Relaxed structures from a DFT study of these cases:
- an O vacancy with added 2 H near the interface of amorphous HfO2 on amorphous SiO2
- an O vacancy near the interface of amorphous HfO2 on amorphous SiO2

They can include metastable forms and reference structures, such as a clean host or a free molecule. Learned potentials proposed many of the starting structures, and made any amorphous part.

A periodic cell (H2Hf40O149Si35, charge +4), relaxed in r2SCAN:
226
Lattice="11 0 0 0 11 0 0 0 24.3671" pbc="T T T"
O 6.965 3.453 0.1
Hf 8.08 7.35 0.092
Si 8.104 2.287 0.206
Hf 3.308 10.678 0.231
O 1.262 3.309 0.54
O 0.959 8.536 0.564
Hf 4.34 7.523 0.837
O 7.402 1.067 1.108
O 9.339 2.894 1.122
Hf 10.637 4.614 1.109
O 6.232 8.007 1.249
Hf 10.835 10.194 1.193
O 1.618 0.234 1.344
O 9.002 8.906 1.367
Hf 7.061 9.941 1.44
O 8.781 5.969 1.562
O 4.045 0.866 1.853
Hf 2.38 2.092 1.923
O 3.473 9.262 1.854
O 0.664 5.826 2.328
O 9.818 0.352 2.419
O 3.459 6.67 2.428
O 4.117 3.367 2.595
Hf 5.657 1.942 2.803
O 0.41 2.118 2.904
O 0.231 9.025 2.927
O 7.324 3.093 2.977
O 5.759 10.755 3.003
Hf 1.639 7.577 3.143
Hf 9.152 2.013 3.166
Hf 7.901 5.083 3.207
O 1.241 3.292 3.337
O 9.755 4.183 3.32
O 7.546 9.169 3.276
Hf 9.354 8.335 3.405
Hf 3.679 10.432 3.51
Hf 4.064 5.155 3.688
O 5.996 5.587 3.669
O 2.532 1.039 3.897
O 8.044 0.675 4.355
Hf 0.285 5.064 4.391
O 8.368 6.717 4.385
O 10.92 7.13 4.441
O 2.788 8.714 4.431
O 2.188 5.917 4.537
O 5.334 1.734 4.7
Hf 6.664 10.071 4.851
Hf 1.164 1.923 5.104
O 10.002 2.27 5.159
O 3.83 3.889 5.299
O 9.236 9.162 5.293
O 4.646 10.216 5.307
O 6.085 8.166 5.438
O 7.606 4.445 5.496
O 4.454 6.255 5.603
O 0.307 0.142 5.711
O 1.253 3.88 5.76
Hf 6.534 6.223 5.788
Hf 9.187 0.337 6.029
O 10.143 5.326 6.081
Hf 4.062 8.324 6.122
Hf 9.782 7.335 6.226
Hf 4.424 2.335 6.375
Hf 9.054 3.604 6.583
Hf 2.721 5.157 6.589
O 2.443 1.65 6.668
O 7.25 10.656 6.707
H 4.751 10.893 6.662
O 8.362 1.82 7.136
O 8.025 6.865 7.106
O 0.426 8.056 7.127
O 2.771 9.704 7.339
Hf 0.82 10.075 7.308
O 3.086 7.016 7.435
O 4.792 0.491 7.475
O 5.894 2.816 7.664
O 9.816 10.444 7.781
O 3.417 3.67 7.94
O 5.03 8.729 7.92
O 0.009 3.006 7.968
O 1.23 5.463 8.014
O 5.846 5.766 8.046
Hf 6.809 0.96 8.268
Hf 1.746 2.287 8.545
O 8.803 4.25 8.469
O 1.047 0.44 8.806
Hf 1.598 7.371 8.792
Hf 7.8 6.05 8.986
Hf 3.986 10.185 9.021
O 9.806 6.501 9.23
Hf 5.095 4.002 9.306
Hf 10.788 4.631 9.256
Hf 4.897 7.309 9.356
H 3.438 1.269 9.469
O 8.392 1.127 9.637
O 0.391 8.955 9.555
O 6.044 10.445 9.568
O 3.126 8.422 9.662
O 6.91 7.59 9.826
Hf 10.077 10.786 9.781
O 3.819 5.727 9.925
O 5.904 2.17 10.103
O 6.864 4.612 10.189
O 1.357 3.496 10.251
O 1.042 6.232 10.491
Hf 7.966 2.909 10.619
O 9.031 9.276 10.668
O 9.816 3.716 10.888
Hf 10.386 7.677 10.925
O 3.935 3.578 10.998
Hf 7.024 9.36 11.037
O 10.754 0.949 11.139
O 5.066 8.365 11.226
O 3.815 10.598 11.206
Hf 4.241 1.655 11.492
Hf 2.558 5.046 11.5
O 8.942 6.645 11.867
Hf 0.242 2.626 11.959
O 7.288 10.965 12.1
Si 4.133 9.309 12.189
O 2.349 1.871 12.305
O 7.83 2.479 12.475
O 0.354 7.924 12.565
O 5.419 1.602 12.993
O 1.052 4.362 12.959
O 3.487 5.908 12.969
O 7.246 8.225 12.951
O 2.915 8.677 13.014
Si 7.002 1.212 13.085
Si 8.379 7.059 13.316
O 5.22 9.76 13.332
Si 1.865 1.419 13.845
O 0.326 1.879 13.785
O 2.05 10.854 13.968
O 7.705 5.858 14.139
Si 0.056 7.65 14.131
Si 6.141 8.684 14.136
O 9.669 4.183 14.194
O 9.446 7.817 14.273
Si 0.251 4.605 14.432
Si 4.321 6.038 14.357
O 5.336 7.323 14.351
Si 2.329 9.348 14.402
O 7.48 0.893 14.57
O 5.069 4.613 14.557
O 0.451 6.183 14.628
O 2.814 2.2 14.858
O 0.963 8.697 14.941
Si 8.409 4.741 15.104
O 7.025 9.384 15.281
O 3.436 9.29 15.571
O 7.226 3.782 15.678
O 3.46 6.294 15.715
O 0.713 3.895 15.791
Si 7.659 10.84 15.766
Si 5.612 3.913 15.933
O 4.951 2.463 16.246
O 9.197 10.892 16.272
Si 3.402 2.016 16.363
O 9.151 5.403 16.371
O 3.088 0.517 16.843
O 0.293 1.454 16.832
O 6.779 0.294 17.024
Si 0.895 2.963 17.105
Si 3.36 9.953 17.057
O 5.098 4.852 17.168
Si 4.21 6.223 17.167
O 2.498 2.934 17.346
O 5.309 7.397 17.382
Si 10.013 0.661 17.457
O 4.728 9.876 17.838
Si 8.925 5.706 17.939
O 2.336 9.087 17.957
O 7.616 6.569 18.121
Si 6.166 10.408 18.208
O 9.157 1.8 18.269
O 3.11 6.496 18.323
O 0.155 3.5 18.447
O 10.191 6.54 18.473
Si 6.452 7.554 18.52
O 7.032 9.07 18.517
O 10.393 10.561 18.588
O 8.699 4.344 18.774
Si 2.582 7.88 19.02
Si 9.695 3.118 19.059
O 6.044 0.327 19.507
O 1.206 7.577 19.747
Si 10.663 7.21 19.847
O 5.913 7.14 20.002
Si 9.916 10.174 20.083
O 3.616 8.37 20.195
O 9.855 8.568 20.228
O 8.476 10.783 20.488
Si 7.071 0.536 20.704
O 9.726 2.892 20.688
O 7.251 2.115 20.904
Si 4.727 7.536 21.019
O 10.454 6.138 21.07
O 10.994 10.824 21.126
Si 8.45 2.851 21.678
O 3.981 6.24 21.65
O 6.348 10.964 22.037
O 7.907 4.303 22.15
O 5.412 8.447 22.221
Si 0.449 0.278 22.581
O 1.014 1.813 22.61
Si 10.701 6.538 22.606
O 1.092 7.433 22.568
O 2.631 4.059 22.706
O 5.242 4.188 22.665
Si 3.908 5.1 22.798
Si 6.128 9.695 22.951
O 1.748 10.23 23.002
O 8.692 2.013 23.086
Si 6.711 4.515 23.227
O 9.503 7.442 23.175
Si 1.985 2.792 23.468
Si 1.673 8.582 23.492
O 10.792 5.307 23.682
O 6.812 6.025 23.764
O 3.271 8.586 23.797
O 7.474 9.264 23.758
O 10.424 10.944 23.768
O 3.078 1.787 24.176
O 3.917 5.869 24.228
O 5.3 10.251 24.295

A periodic cell (H2Hf40O149Si35), relaxed in r2SCAN:
226
Lattice="11 0 0 0 11 0 0 0 24.3671" pbc="T T T"
O 7.063 3.651 0.059
Si 8.039 2.348 0.175
Hf 8.094 7.342 0.188
Hf 3.361 10.764 0.203
O 1.268 3.257 0.545
O 0.885 8.699 0.61
O 7.09 1.221 0.919
Hf 4.386 7.601 0.873
O 9.354 2.759 1.069
Hf 10.624 4.584 1.134
O 6.3 8.028 1.234
O 1.663 0.297 1.263
O 8.765 5.742 1.397
O 9.08 8.694 1.443
Hf 10.872 10.377 1.364
Hf 7.313 10.065 1.499
O 4.031 0.912 1.834
O 3.548 9.314 1.803
O 9.088 0.118 2.051
Hf 2.304 2.142 2.065
O 0.658 5.887 2.212
O 3.458 6.695 2.408
O 4.232 3.381 2.486
Hf 5.708 1.954 2.654
O 0.214 1.54 2.945
O 7.41 3.038 2.914
O 5.872 10.816 2.918
Hf 9.265 1.908 3.117
Hf 7.955 4.99 3.147
O 0.273 9.23 3.05
O 9.842 4.113 3.243
Hf 1.61 7.576 3.15
O 7.567 9.167 3.341
O 1.678 3.566 3.387
O 6.007 5.555 3.508
Hf 9.427 8.447 3.525
Hf 3.739 10.462 3.463
Hf 4.04 5.101 3.622
O 2.581 1.032 3.895
Hf 0.452 5.044 4.287
O 8.382 6.703 4.336
O 2.844 8.741 4.348
O 8.171 0.642 4.405
O 10.946 7.126 4.382
O 5.439 1.726 4.615
O 2.293 6.022 4.595
Hf 1.107 2.05 4.921
Hf 6.697 10.162 4.857
O 9.941 2.3 5.226
O 4.705 10.212 5.192
O 3.903 3.926 5.308
O 7.556 4.402 5.364
O 6.196 8.241 5.446
O 4.571 6.308 5.533
Hf 6.616 6.289 5.539
O 9.251 9.206 5.475
O 0.303 0.197 5.652
O 1.289 3.849 5.851
O 10.129 5.209 6.012
Hf 4.143 8.339 5.994
Hf 9.209 0.39 6.115
Hf 9.832 7.241 6.145
Hf 4.487 2.268 6.256
O 2.483 1.688 6.525
Hf 8.953 3.632 6.493
Hf 2.702 5.193 6.507
O 7.28 10.665 6.787
O 2.814 9.625 7.014
O 8.023 6.7 7.059
Hf 0.909 10.115 7.147
O 8.325 1.848 7.225
O 0.418 8.112 7.157
O 3.148 7.014 7.469
O 4.781 0.661 7.574
O 5.923 2.913 7.617
O 5.018 8.814 7.852
O 10.058 10.662 7.902
O 3.423 3.672 7.988
O 1.198 5.497 8.032
O 0.094 2.874 8.12
O 5.747 5.77 8.176
Hf 6.708 0.98 8.252
Hf 1.927 2.256 8.403
O 8.816 4.215 8.475
O 1.779 0.226 8.667
Hf 3.799 10.319 8.693
Hf 1.574 7.388 8.762
Hf 7.752 6.037 8.95
Hf 5.091 4.061 9.225
Hf 10.812 4.58 9.201
Hf 4.805 7.386 9.234
O 9.735 6.44 9.337
H 3.499 1.415 9.633
O 3.056 8.536 9.579
O 8.334 1.018 9.718
O 0.301 8.934 9.689
O 5.815 10.501 9.748
O 6.829 7.618 9.789
Hf 9.967 10.669 9.852
O 3.734 5.803 9.956
O 5.932 2.222 10.077
O 6.899 4.607 10.202
O 1.453 3.56 10.288
Hf 8.002 2.909 10.517
O 1.026 6.283 10.538
O 8.898 9.164 10.682
O 0.05 0.864 10.905
O 9.87 3.633 10.871
Hf 10.345 7.61 10.949
Hf 6.884 9.337 11.008
O 4.036 3.657 11.091
O 4.95 8.313 11.27
Hf 4.351 1.757 11.419
Hf 2.553 5.082 11.445
O 3.501 10.546 11.423
H 2.543 10.689 11.527
Hf 0.335 2.579 11.804
O 8.946 6.572 12.003
O 7.377 10.823 12.216
O 2.432 1.825 12.305
Si 4.043 9.177 12.271
O 7.901 2.397 12.384
O 0.251 8.035 12.632
O 5.502 1.533 12.949
O 0.976 4.313 12.934
Si 7.085 1.161 13.05
O 3.423 5.883 13.04
O 7.168 8.163 12.981
O 2.84 8.562 13.126
O 5.141 9.728 13.348
Si 8.322 7.042 13.386
O 0.317 1.838 13.671
Si 1.845 1.374 13.792
O 1.924 10.783 13.905
Si 6.099 8.675 14.148
O 9.58 4.152 14.24
Si 10.959 7.653 14.163
O 7.638 5.871 14.257
Si 0.174 4.571 14.365
Si 4.261 6.035 14.403
O 5.264 7.338 14.429
O 9.357 7.827 14.373
Si 2.218 9.312 14.452
O 7.523 0.942 14.587
O 5.038 4.621 14.627
O 0.352 6.157 14.575
O 2.777 2.072 14.882
O 0.884 8.645 15.044
Si 8.371 4.741 15.172
O 6.977 9.423 15.273
O 3.337 9.349 15.604
O 0.678 3.878 15.731
O 7.191 3.787 15.776
O 3.422 6.28 15.785
Si 7.656 10.86 15.757
Si 5.575 3.909 15.991
O 4.905 2.454 16.274
O 9.194 10.855 16.289
Si 3.358 2 16.389
O 9.158 5.393 16.421
O 0.271 1.454 16.799
O 6.802 0.311 17.041
O 3.056 0.539 16.985
Si 0.848 2.975 17.056
Si 3.334 9.967 17.102
O 5.05 4.823 17.242
Si 4.188 6.211 17.226
O 2.451 2.97 17.315
O 5.309 7.364 17.42
Si 10.005 0.657 17.456
O 4.763 9.852 17.749
Si 8.939 5.718 17.984
O 2.35 9.095 18.028
O 7.63 6.586 18.142
O 9.134 1.812 18.223
Si 6.17 10.403 18.202
O 0.114 3.509 18.401
O 3.104 6.5 18.387
O 10.207 6.543 18.525
O 7.029 9.064 18.512
Si 6.452 7.548 18.557
O 10.434 10.607 18.611
O 8.677 4.35 18.796
Si 9.668 3.113 19.05
Si 2.605 7.891 19.098
O 5.991 0.296 19.509
O 1.22 7.599 19.8
Si 10.674 7.227 19.909
O 5.924 7.138 20.032
Si 9.923 10.21 20.107
O 3.668 8.397 20.222
O 9.867 8.601 20.214
O 8.448 10.794 20.386
Si 7.052 0.536 20.688
O 9.707 2.868 20.661
O 7.236 2.123 20.804
O 10.473 6.162 21.111
Si 4.764 7.559 21.089
O 10.932 10.876 21.182
Si 8.402 2.87 21.638
O 3.982 6.269 21.668
O 7.869 4.342 22.021
O 6.398 10.966 22.032
O 5.479 8.486 22.228
Si 0.448 0.316 22.644
O 1.01 1.853 22.594
O 5.253 4.225 22.641
O 1.052 7.49 22.642
O 2.637 4.099 22.736
Si 10.691 6.549 22.677
Si 3.918 5.131 22.845
O 8.598 2.039 23.031
Si 6.2 9.72 23.01
O 1.743 10.262 22.966
Si 6.73 4.63 23.158
O 9.463 7.431 23.177
Si 2.017 2.79 23.485
O 6.803 6.157 23.594
Si 1.635 8.655 23.562
O 10.825 5.276 23.665
O 10.453 0.003 23.848
O 3.237 8.597 23.808
O 7.564 9.334 23.792
O 3.162 1.782 24.034
O 3.968 5.916 24.245
O 5.307 10.26 24.26

A periodic cell (H2Hf40O149Si35, charge +1, net moment 1 μB), relaxed in r2SCAN:
226
Lattice="11 0 0 0 11 0 0 0 24.3671" pbc="T T T"
O 7.052 3.671 0.078
Si 8.021 2.363 0.185
Hf 8.103 7.363 0.165
Hf 3.378 10.769 0.222
O 1.252 3.262 0.554
O 0.932 8.704 0.719
Hf 4.401 7.611 0.872
O 7.071 1.246 0.954
O 9.341 2.775 1.081
Hf 10.632 4.591 1.127
O 6.308 8.027 1.232
O 1.702 0.295 1.291
O 8.759 5.763 1.41
O 9.087 8.703 1.437
Hf 10.876 10.446 1.438
Hf 7.295 10.063 1.485
O 4.058 0.916 1.863
O 3.559 9.329 1.852
Hf 2.312 2.137 2.044
O 9.044 0.117 2.063
O 0.691 5.869 2.241
O 3.458 6.729 2.422
O 4.197 3.401 2.504
Hf 5.701 1.974 2.686
O 0.172 1.409 2.932
O 7.397 3.062 2.954
O 5.88 10.816 2.985
Hf 9.24 1.901 3.111
Hf 7.936 5.023 3.133
Hf 1.614 7.652 3.117
O 0.255 9.252 3.099
O 9.827 4.134 3.229
O 7.535 9.118 3.309
O 1.553 3.485 3.378
Hf 9.403 8.438 3.517
Hf 3.788 10.478 3.496
Hf 4.028 5.138 3.607
O 5.994 5.556 3.551
O 2.586 1.026 3.902
Hf 0.407 5.023 4.29
O 8.347 6.681 4.343
O 10.972 7.117 4.35
O 8.155 0.657 4.41
O 2.858 8.747 4.373
O 5.373 1.753 4.635
O 2.232 6.003 4.57
Hf 1.126 1.997 4.935
Hf 6.765 10.093 4.868
O 9.981 2.32 5.19
O 3.88 3.941 5.284
O 4.738 10.225 5.293
O 7.555 4.396 5.421
O 9.142 9.264 5.445
O 6.153 8.197 5.461
Hf 6.577 6.247 5.61
O 4.511 6.282 5.559
O 0.313 0.183 5.684
O 1.27 3.885 5.795
O 10.152 5.259 5.975
Hf 9.217 0.407 6.112
Hf 9.777 7.295 6.108
Hf 4.108 8.321 6.062
Hf 4.451 2.339 6.271
O 2.474 1.709 6.548
Hf 9.007 3.646 6.502
Hf 2.727 5.18 6.532
H 4.77 10.892 6.633
O 7.281 10.682 6.791
O 8.011 6.74 7.054
O 0.399 8.128 7.108
O 2.802 9.618 7.118
O 8.334 1.873 7.199
Hf 0.903 10.117 7.213
O 4.764 0.506 7.443
O 3.129 7 7.465
O 5.854 2.82 7.67
O 3.41 3.702 7.945
O 4.988 8.808 7.903
O 10.034 10.682 7.903
O 1.189 5.495 7.97
O 0.097 2.892 8.062
O 5.771 5.752 8.133
Hf 6.76 0.972 8.285
O 8.838 4.241 8.447
Hf 1.901 2.268 8.463
O 1.773 0.259 8.731
Hf 1.54 7.383 8.736
Hf 7.771 6.041 8.942
Hf 3.76 10.283 8.925
Hf 10.817 4.59 9.208
Hf 5.093 4.035 9.29
O 9.765 6.448 9.304
Hf 4.838 7.359 9.264
H 3.643 1.441 9.493
O 3.035 8.482 9.606
O 0.299 8.939 9.631
O 5.955 10.499 9.628
O 8.36 1.066 9.694
O 6.867 7.609 9.781
Hf 9.968 10.679 9.864
O 3.785 5.767 9.959
O 5.96 2.215 10.124
O 1.445 3.537 10.249
O 6.897 4.612 10.188
O 1.032 6.24 10.473
Hf 7.989 2.912 10.577
O 8.928 9.172 10.714
O 0 0.912 10.893
O 9.871 3.655 10.861
Hf 10.349 7.604 10.939
O 3.992 3.61 11.049
Hf 6.905 9.351 11.011
O 4.988 8.336 11.206
O 3.74 10.622 11.201
Hf 4.306 1.665 11.452
Hf 2.569 5.065 11.456
Hf 0.329 2.589 11.833
O 8.937 6.578 11.962
Si 4.066 9.317 12.135
O 7.38 10.886 12.157
O 2.411 1.867 12.307
O 7.897 2.433 12.436
O 0.333 7.894 12.587
O 0.981 4.33 12.937
O 5.489 1.559 12.965
O 3.424 5.894 13.025
O 7.196 8.184 12.965
O 2.875 8.677 13.001
Si 7.071 1.177 13.062
O 5.187 9.75 13.271
Si 8.347 7.058 13.365
O 0.311 1.84 13.679
Si 1.854 1.405 13.802
O 1.985 10.838 13.982
Si 0.023 7.621 14.139
Si 6.092 8.688 14.111
O 9.596 4.169 14.24
O 7.665 5.895 14.245
O 9.418 7.837 14.312
Si 0.192 4.566 14.393
Si 4.272 6.047 14.388
O 5.27 7.346 14.386
Si 2.289 9.332 14.384
O 7.525 0.918 14.583
O 5.049 4.634 14.606
O 0.387 6.144 14.637
O 2.774 2.169 14.86
O 0.952 8.65 14.959
Si 8.381 4.758 15.168
O 6.965 9.415 15.259
O 3.405 9.297 15.551
O 0.674 3.849 15.752
O 7.198 3.8 15.754
O 3.437 6.291 15.771
Si 7.65 10.841 15.761
Si 5.581 3.917 15.971
O 4.916 2.461 16.252
O 9.183 10.835 16.31
Si 3.368 2.006 16.358
O 9.153 5.409 16.427
O 0.268 1.427 16.822
O 3.073 0.513 16.869
O 6.791 0.305 17.037
Si 3.355 9.947 17.038
Si 0.856 2.943 17.076
O 5.054 4.826 17.225
Si 4.195 6.215 17.216
O 2.46 2.928 17.333
O 5.319 7.362 17.426
Si 9.996 0.641 17.476
O 4.753 9.856 17.758
Si 8.945 5.718 17.993
O 2.357 9.088 17.968
O 9.126 1.802 18.24
O 7.64 6.587 18.181
Si 6.162 10.403 18.202
O 0.125 3.483 18.423
O 3.105 6.505 18.376
O 10.218 6.539 18.534
O 7.026 9.069 18.522
Si 6.455 7.551 18.569
O 10.417 10.603 18.649
O 8.691 4.346 18.802
Si 9.672 3.102 19.059
Si 2.607 7.907 19.064
O 5.99 0.297 19.512
O 1.224 7.643 19.789
Si 10.688 7.236 19.905
O 5.922 7.149 20.048
Si 9.907 10.2 20.14
O 3.664 8.409 20.203
O 9.857 8.59 20.241
O 8.435 10.786 20.44
Si 7.036 0.539 20.698
O 9.7 2.859 20.675
O 7.221 2.126 20.823
O 10.526 6.168 21.118
Si 4.748 7.575 21.082
O 10.914 10.853 21.235
Si 8.394 2.867 21.645
O 3.965 6.293 21.686
O 7.872 4.342 22.038
O 6.359 10.984 22.046
O 5.45 8.497 22.246
O 1.024 1.845 22.615
O 5.248 4.242 22.649
Si 0.442 0.314 22.681
Si 10.704 6.564 22.677
O 1.062 7.505 22.712
O 2.635 4.111 22.759
Si 3.916 5.15 22.852
O 8.582 2.041 23.049
Si 6.19 9.726 23.009
O 1.737 10.265 23.03
Si 6.728 4.641 23.161
O 9.47 7.447 23.161
Si 2.016 2.8 23.495
O 6.806 6.168 23.599
Si 1.633 8.666 23.637
O 10.813 5.295 23.682
O 7.563 9.343 23.784
O 10.469 0.024 23.913
O 3.244 8.623 23.85
O 3.157 1.81 24.1
O 3.969 5.927 24.263
O 5.33 10.255 24.303

A periodic cell (H2Hf40O149Si35, charge +1, net moment 1 μB), relaxed in r2SCAN:
226
Lattice="11 0 0 0 11 0 0 0 24.3671" pbc="T T T"
O 7.03 3.694 0.085
Hf 8.043 7.361 0.142
Si 7.99 2.378 0.189
Hf 3.323 10.757 0.227
O 1.204 3.277 0.569
O 0.82 8.716 0.584
O 7.026 1.261 0.941
Hf 4.342 7.593 0.906
O 9.306 2.81 1.086
Hf 10.606 4.618 1.15
O 6.252 8.018 1.235
O 1.644 0.262 1.291
O 9.043 8.715 1.408
Hf 10.826 10.386 1.371
O 8.727 5.83 1.483
Hf 7.263 10.083 1.476
O 3.999 0.89 1.868
O 3.447 9.275 1.882
O 9.023 0.141 1.986
Hf 2.249 2.11 2.051
O 0.656 5.877 2.301
O 4.175 3.372 2.523
O 3.443 6.696 2.482
Hf 5.663 1.95 2.696
O 0.174 1.434 2.925
O 5.832 10.788 2.936
O 7.378 3.017 2.979
O 0.202 9.133 3.014
Hf 9.238 1.884 3.097
O 9.819 4.131 3.238
Hf 7.904 4.972 3.181
Hf 1.624 7.629 3.205
O 7.543 9.141 3.306
O 1.552 3.485 3.411
Hf 9.332 8.286 3.414
Hf 3.732 10.457 3.498
O 5.976 5.5 3.613
Hf 4.004 5.076 3.667
O 2.559 1.013 3.908
Hf 0.388 4.986 4.341
O 8.339 6.662 4.323
O 8.168 0.595 4.361
O 10.918 7.103 4.42
O 2.762 8.746 4.466
O 5.37 1.682 4.64
O 2.195 5.974 4.617
Hf 6.668 10.106 4.846
Hf 1.116 1.97 4.95
O 9.989 2.318 5.174
O 4.676 10.187 5.243
O 3.89 3.874 5.339
O 9.258 9.093 5.328
O 7.627 4.419 5.437
O 6.138 8.176 5.43
O 0.286 0.152 5.643
O 4.491 6.272 5.568
Hf 6.556 6.225 5.66
O 1.274 3.851 5.844
O 10.176 5.294 6.04
Hf 9.206 0.343 6.064
Hf 4.115 8.341 6.095
Hf 9.834 7.307 6.223
Hf 4.44 2.18 6.329
O 2.416 1.599 6.583
Hf 9.061 3.615 6.556
Hf 2.763 5.143 6.577
O 7.281 10.653 6.709
O 8.373 1.828 7.149
O 8.04 6.793 7.057
O 0.461 8.079 7.128
Hf 0.889 10.12 7.198
O 2.817 9.657 7.329
O 3.157 6.998 7.448
O 4.815 0.593 7.635
O 5.916 2.864 7.604
O 9.875 10.379 7.762
O 5.113 8.687 7.899
O 10.941 3.039 8.006
O 3.407 3.62 7.964
O 1.246 5.492 8.021
O 5.821 5.745 8.086
Hf 6.785 0.967 8.234
Hf 1.719 2.332 8.41
O 8.794 4.25 8.481
O 1.032 0.455 8.707
Hf 1.653 7.415 8.766
Hf 7.782 6.022 8.934
Hf 4.122 10.187 8.914
Hf 5.114 3.987 9.242
Hf 10.795 4.673 9.242
O 9.779 6.518 9.249
Hf 4.906 7.297 9.355
H 3.389 1.21 9.529
O 8.431 1.116 9.639
O 0.429 8.957 9.605
O 6.155 10.394 9.553
O 3.179 8.426 9.662
Hf 10.14 10.776 9.734
O 6.93 7.555 9.849
O 3.81 5.727 9.926
H 2.599 1.612 10.015
O 5.913 2.15 10.082
O 6.872 4.586 10.184
O 1.35 3.61 10.258
O 1.064 6.288 10.487
Hf 8.005 2.9 10.57
O 9.075 9.284 10.668
O 9.831 3.72 10.894
Hf 10.42 7.677 10.916
O 3.962 3.582 10.986
Hf 7.077 9.336 11.001
O 10.843 0.935 11.108
O 3.886 10.629 11.186
O 5.104 8.364 11.255
Hf 2.57 5.054 11.446
Hf 4.302 1.673 11.491
Hf 0.288 2.638 11.884
O 8.976 6.661 11.919
O 7.271 10.919 12.138
Si 4.16 9.337 12.165
O 2.403 1.899 12.35
O 7.872 2.439 12.437
O 0.36 7.922 12.59
O 5.457 1.633 13.019
O 1.032 4.374 12.961
O 3.476 5.911 12.98
O 7.253 8.233 12.983
O 2.905 8.739 12.978
Si 7.031 1.204 13.076
Si 8.393 7.082 13.346
O 5.194 9.771 13.372
Si 1.851 1.451 13.845
O 0.324 1.935 13.756
O 1.966 10.879 14.005
Si 0.059 7.638 14.143
Si 6.133 8.697 14.138
O 9.644 4.184 14.241
O 7.705 5.891 14.184
O 9.454 7.838 14.318
Si 0.238 4.588 14.42
Si 4.307 6.051 14.356
O 5.329 7.333 14.375
Si 2.311 9.372 14.371
O 7.505 0.905 14.582
O 5.061 4.626 14.581
O 0.424 6.168 14.655
O 2.794 2.195 14.898
O 0.987 8.67 14.954
Si 8.404 4.769 15.139
O 7.012 9.398 15.299
O 3.42 9.326 15.545
O 7.217 3.811 15.72
O 3.457 6.304 15.73
O 0.703 3.894 15.8
Si 7.671 10.844 15.771
Si 5.6 3.923 15.95
O 4.944 2.469 16.268
O 9.213 10.876 16.286
Si 3.392 2.022 16.389
O 9.143 5.434 16.409
O 0.297 1.452 16.844
O 3.089 0.53 16.897
Si 3.363 9.958 17.036
O 6.826 0.299 17.06
Si 0.886 2.968 17.11
O 5.07 4.844 17.194
Si 4.195 6.223 17.184
O 2.49 2.945 17.371
O 5.306 7.377 17.424
Si 10.016 0.661 17.47
O 4.763 9.858 17.751
Si 8.928 5.722 17.978
O 2.358 9.091 17.955
O 9.147 1.812 18.248
O 7.609 6.566 18.177
Si 6.171 10.395 18.209
O 3.09 6.499 18.335
O 0.145 3.496 18.457
O 10.189 6.556 18.52
O 7.022 9.056 18.544
Si 6.438 7.543 18.573
O 10.404 10.593 18.629
O 8.696 4.347 18.785
Si 2.592 7.895 19.035
Si 9.682 3.114 19.068
O 5.98 0.286 19.519
O 1.21 7.617 19.758
Si 10.67 7.234 19.895
O 5.899 7.133 20.05
Si 9.899 10.206 20.123
O 3.64 8.39 20.186
O 9.86 8.597 20.246
O 8.427 10.784 20.442
Si 7.026 0.534 20.703
O 9.685 2.878 20.686
O 7.21 2.122 20.819
O 10.483 6.165 21.107
Si 4.721 7.568 21.075
O 10.915 10.881 21.195
Si 8.372 2.873 21.644
O 3.941 6.292 21.698
O 7.831 4.344 22.029
O 6.346 10.991 22.055
O 5.41 8.509 22.23
Si 0.433 0.332 22.645
O 0.996 1.87 22.605
O 1.039 7.509 22.634
O 5.207 4.231 22.661
Si 10.671 6.579 22.663
O 2.597 4.119 22.775
Si 3.881 5.151 22.863
Si 6.14 9.731 23.008
O 1.738 10.287 22.977
O 8.554 2.057 23.056
Si 6.69 4.636 23.154
O 9.43 7.45 23.154
Si 1.973 2.813 23.51
O 6.764 6.169 23.578
Si 1.603 8.676 23.559
O 10.784 5.335 23.708
O 7.51 9.337 23.788
O 10.451 0.032 23.865
O 3.2 8.615 23.856
O 3.095 1.81 24.129
O 3.931 5.92 24.279
O 5.277 10.257 24.301
